Calculated properties

HSE06 predicts that TaMn in Pm$\bar{3}$m has a formation energy of 0.4 eV per atom.